Formula & Space group & Functional & Result \\
\hline
InZnCo & Pmmm, orthorhombic & r2SCAN & 5p orbital population per In atom (occupied states) 2.5; indium 5p band centre (filled states only, Fermi level at zero) -3.39 eV \\
Mn₂Rb₃Br₅Cl₂ & I4/mmm, tetragonal & r2SCAN+U+rVV10 & 3p orbital population per Cl atom (occupied states) 5.7; Cl 3p-band center vs. VBM (occupied states) -1.69 eV \\
Sc₇As₂Te₂ & Imm2, orthorhombic & r2SCAN & 5s orbital population per Te atom (occupied states) 1.7; tellurium 5s band centre (filled states only, Fermi level at zero) -12.76 eV; 5p orbital population per Te atom (occupied states) 4.6; tellurium 5p band centre (filled states only, Fermi level at zero) -4.49 eV \\
CuDy₂B₈O₁₆ & P2₁/c, monoclinic & r2SCAN+U & 5d orbital population per Dy atom (occupied states) 1.1; Dy 5d-band center vs. VBM (occupied states) -3.67 eV; 3d orbital population per Cu atom (occupied states) 9.2; Cu 3d-band center vs. VBM (occupied states) -2.89 eV; 2p orbital population per B atom (occupied states) 1.1; B 2p-band center vs. VBM (occupied states) -5.62 eV \\
Ga₁₂AuLa₄ & Im-3m, cubic & r2SCAN & 5d orbital population per La atom (occupied states) 2.4; lanthanum 5d band centre (filled states only, Fermi level at zero) -2.55 eV; 4f orbital population per La atom (occupied states) 0.2; lanthanum 4f band centre (filled states only, Fermi level at zero) -1.46 eV; 5d orbital population per Au atom (occupied states) 9.5; gold 5d band centre (filled states only, Fermi level at zero) -5.03 eV \\
Al₂CaTe₄ & P4/nbm, tetragonal & r2SCAN+rVV10 & 3p orbital population per Al atom (occupied states) 1.8; 5s orbital population per Te atom (occupied states) 1.7; Te 5s-band center vs. VBM (occupied states) -10.54 eV; 5p orbital population per Te atom (occupied states) 4.6; Te 5p-band center vs. VBM (occupied states) -2.05 eV \\
PtRhRuV & Pmmm, orthorhombic & r2SCAN & 5d orbital population per Pt atom (occupied states) 8.8; platinum 5d band centre (filled states only, Fermi level at zero) -4.46 eV \\
Sn₂Mn₃Co₃O₁₆ & Cm, monoclinic & r2SCAN+U & 5p orbital population per Sn atom (occupied states) 0.8; Sn 5p-band center vs. VBM (occupied states) -4.21 eV; 2p orbital population per O atom (occupied states) 4.9; O 2p-band center vs. VBM (occupied states) -2.70 eV \\
Ru₄CaB₄ & P4₂/n, tetragonal & r2SCAN & 4d orbital population per Ru atom (occupied states) 7.2; ruthenium 4d band centre (filled states only, Fermi level at zero) -3.11 eV; 2p orbital population per B atom (occupied states) 2.5; boron 2p band centre (filled states only, Fermi level at zero) -4.20 eV \\
AuMg₂Ge & P4/mmm, tetragonal & r2SCAN & 5d orbital population per Au atom (occupied states) 9.8; gold 5d band centre (filled states only, Fermi level at zero) -5.25 eV; 4s orbital population per Ge atom (occupied states) 1.8; germanium 4s band centre (filled states only, Fermi level at zero) -8.17 eV; 4p orbital population per Ge atom (occupied states) 3.5; germanium 4p band centre (filled states only, Fermi level at zero) -2.97 eV \\
AuK₅O₂Br₂ & Pbam, orthorhombic & r2SCAN+rVV10 & 3p orbital population per K atom (occupied states) 5.9; K 3p-band center vs. VBM (occupied states) -13.73 eV; 5d orbital population per Au atom (occupied states) 9.4; Au 5d-band center vs. VBM (occupied states) -3.24 eV; 2p orbital population per O atom (occupied states) 5.2; O 2p-band center vs. VBM (occupied states) -1.64 eV \\
IrRuTaSc & F-43m, cubic & r2SCAN & 5d orbital population per Ir atom (occupied states) 7.9; iridium 5d band centre (filled states only, Fermi level at zero) -4.12 eV \\
Zr₂MnTl₂Te₆ & C2/m, monoclinic & r2SCAN+rVV10 & 6s orbital population per Tl atom (occupied states) 1.9; Tl 6s-band center vs. VBM (occupied states) -5.26 eV; 6p orbital population per Tl atom (occupied states) 1.1; 3d orbital population per Mn atom (occupied states) 5.4; Mn 3d-band center vs. VBM (occupied states) -3.41 eV; 4d orbital population per Zr atom (occupied states) 2.8 \\
Pt₅BaSi₂ & Immm, orthorhombic & r2SCAN & 5p orbital population per Ba atom (occupied states) 6.0; barium 5p band centre (filled states only, Fermi level at zero) -13.16 eV; 5d orbital population per Pt atom (occupied states) 9.1; platinum 5d band centre (filled states only, Fermi level at zero) -3.80 eV; 3p orbital population per Si atom (occupied states) 2.9; silicon 3p band centre (filled states only, Fermi level at zero) -5.02 eV \\
PbAg₂BaF₈ & I-4, tetragonal & r2SCAN & 6p orbital population per Pb atom (occupied states) 0.7; Pb 6p-band center vs. VBM (occupied states) -5.19 eV; 2p orbital population per F atom (occupied states) 5.7; F 2p-band center vs. VBM (occupied states) -3.59 eV \\
ZnPtRhMn & F-43m, cubic & r2SCAN & 3d orbital population per Mn atom (occupied states) 5.5; manganese 3d band centre (filled states only, Fermi level at zero) -2.86 eV; 4d orbital population per Rh atom (occupied states) 8.6; rhodium 4d band centre (filled states only, Fermi level at zero) -2.29 eV; 5d orbital population per Pt atom (occupied states) 9.2; platinum 5d band centre (filled states only, Fermi level at zero) -3.54 eV \\
CeNa₂GeTe₄ & P2/m, monoclinic & r2SCAN+rVV10 & 5s orbital population per Te atom (occupied states) 1.7; Te 5s-band center vs. VBM (occupied states) -10.37 eV; 5p orbital population per Te atom (occupied states) 4.6; Te 5p-band center vs. VBM (occupied states) -1.79 eV \\
SnIn₆Sr & Cmmm, orthorhombic & r2SCAN & 5p orbital population per Sn atom (occupied states) 2.6; tin 5p band centre (filled states only, Fermi level at zero) -2.79 eV \\
C₈H₇ClO₂S & P2₁/c, monoclinic & r2SCAN+rVV10 & 3p orbital population per S atom (occupied states) 3.9; S 3p-band center vs. VBM (occupied states) -2.93 eV; 3p orbital population per Cl atom (occupied states) 5.1; Cl 3p-band center vs. VBM (occupied states) -3.40 eV \\
RhLaSi & P4/nmm, tetragonal & r2SCAN & 3p orbital population per Si atom (occupied states) 2.7; silicon 3p band centre (filled states only, Fermi level at zero) -3.34 eV \\
Ir₄MnY₂Ge₃ & P-4m2, tetragonal & r2SCAN & 4s orbital population per Ge atom (occupied states) 1.4; germanium 4s band centre (filled states only, Fermi level at zero) -9.80 eV; 4p orbital population per Ge atom (occupied states) 2.9; germanium 4p band centre (filled states only, Fermi level at zero) -4.27 eV \\
IrRu₄Y₂B₄ & Fmmm, orthorhombic & r2SCAN & 2p orbital population per B atom (occupied states) 2.4; boron 2p band centre (filled states only, Fermi level at zero) -3.80 eV \\
AuCu₆Pt₅ & Cmmm, orthorhombic & r2SCAN & 5d orbital population per Pt atom (occupied states) 9.2; platinum 5d band centre (filled states only, Fermi level at zero) -2.91 eV; 3d orbital population per Cu atom (occupied states) 9.7; copper 3d band centre (filled states only, Fermi level at zero) -2.28 eV; 5d orbital population per Au atom (occupied states) 9.7; gold 5d band centre (filled states only, Fermi level at zero) -4.66 eV \\
Ga₂RhLaSi & Imm2, orthorhombic & r2SCAN & 5d orbital population per La atom (occupied states) 2.2; lanthanum 5d band centre (filled states only, Fermi level at zero) -2.46 eV; 4f orbital population per La atom (occupied states) 0.2; lanthanum 4f band centre (filled states only, Fermi level at zero) -1.81 eV; 4d orbital population per Rh atom (occupied states) 8.4; rhodium 4d band centre (filled states only, Fermi level at zero) -2.36 eV \\